DFT results

Q: What does r²SCAN give for ZnSi3C2N2 in P-4m2, no. 115?
A: The mass density is 4.08 g/cm3, the formation energy with respect to competing phases is 104 meV per atom and the energy of cohesion is 5.61 eV atom⁻¹.

Task: estimate the r²SCAN result for the (12-2) face of CaAl2O4 (monocalcium aluminate) in P21/m, no. 11.
Answer: specific surface energy 1.16 J m⁻²

Task: estimate the r2SCAN+rVV10 result for Mg3Rh2Cu2CdSb4 in Pm, no. 6.
Answer: mean atomic volume 19.6 A^3/atom

Task: estimate the r2SCAN+U result for Y7AlW8O32 in P1.
Answer: mean atomic volume 12.5 A^3/atom

Task: estimate the r²SCAN result for the (110) face of LiMg2RhF8 in P-421m, no. 113.
Answer: specific surface energy 0.83 J m⁻²

Q: What does r2SCAN, for its lowest face give for KTi9Ta3C8O6 in P31m, no. 157?
A: The surface energy γ is 0.35 J m⁻² and the workfunction ϕ is 1.57 eV.

Q: What does r²SCAN give for Zr3Nb2MnGe3 in Immm, no. 71?
A: The average energy of a set of vacancies is 2.49 eV.

Task: estimate the r²SCAN result for the (001) face of ScPt5Si in P4/mmm, no. 123.
Answer: work function φ 5.13 eV

Q: What does HSE06 give for Na2Si2O5 (sodium disilicate) in P21/c, no. 14?
A: The calculated Eg (direct) is 6.44 eV.

Task: estimate the r²SCAN result for HfTi2O6 in C2/m, no. 12.
Answer: K0 107 GPa

Measurements on TeO3 (R-3c) find a density of 5.1 g/cm³.
Q: What does r2SCAN+rVV10 give for TeO3 (tellurium trioxide) in Cmcm, no. 63?
A: The mass density is 5.54 g/cm3, the formation energy with respect to competing phases is 42 meV per atom and the energy of cohesion is 3.73 eV atom⁻¹.

Q: What does r2SCAN+U give for Sr8AlV3O16 in C2/m, no. 12?
A: The shear modulus μ is 80 GPa and the Young modulus is 200 GPa.

Q: What does r²SCAN give for Pd5Pb in R-3m, no. 166?
A: The magnetic moment per atom is 0.00 μB/atom.

Q: What does r2SCAN+U give for Sr7PbCu16O24 in Pmmm (remark: without LO-TO splitting)?
A: The maximum zone-center phonon frequency (no LO-TO splitting) is 647 cm-1.

Q: What does r²SCAN give for SrCuZnGaS4 in Cc, no. 9?
A: The mass density is 4.04 g/cm3, the formation energy with respect to competing phases is 47 meV per atom and the energy of cohesion is 3.90 eV atom⁻¹.

Q: What does r²SCAN give for PtAlSi in F-43m?
A: The formation energy with respect to competing phases is -34 meV per atom and the energy of cohesion is 5.45 eV atom⁻¹.

Task: estimate the r2SCAN+D4 result for CuGaAlO3(OH) in Pmn21.
Answer: mean atomic volume 9.3 A^3/atom

Q: What does PBEsol give for NaCu4Cd7 in P4/mbm, no. 127?
A: The magnetic moment per atom is 0.00 μB/atom.

Task: estimate the r2SCAN+rVV10 result for Cs2AuIn6 in I4/mmm, no. 139.
Answer: magnetic moment per atom 0.00 μB/atom

Q: What does r²SCAN give for the (10-1) face of Pt6Al3Ge2Si in P21, no. 4?
A: The specific surface energy is 1.60 J m⁻².

Q: What does r²SCAN give for the (010) face of TaPt2 in Pnma, no. 62?
A: The specific surface energy is 2.28 J m⁻².

Task: estimate the r²SCAN result for Zr6RuO in P-1, no. 2.
Answer: formation energy from the elements -0.89 eV atom⁻¹

Q: What does r²SCAN give for LaRu2AsN in Cmcm, no. 63?
A: The K0 is 173 GPa.

Task: estimate the r²SCAN result for LiPt2Ge in I4/mcm, no. 140.
Answer: mean atomic volume 15.0 A^3/atom